{"compound": "B3 aluminum antimonide", "system": "C_Al defect, charge state +1", "method": "HSE06", "radial distance R of the 4 nearest Sb atoms from C [Å]": 2.30, "stretching force constant between carbon and each of its 4 nearest antimony atoms [eV/Å²]": 4.5}